Formula & Symmetry & Method & Remark & Formation energy referenced to the Pm-3m phases of VCo$_{3}$ and MoCo$_{3}$ [meV/atom] \\
\hline
V2MoCo9 & P-3m1 & optB86b-vdW & doubtful: it includes the strain energy of another functional's geometry & -0.163 \\